Simulation summary

| Compound | Case | Theory | Mixing energy relative to isostructural Hf2PS2Cl and Hf2PSe2Cl sheets [meV per atom] |
|---|---|---|---|
| Hf4P2Se3SCl2 | 2D sheet | PBEsol | 3.107 |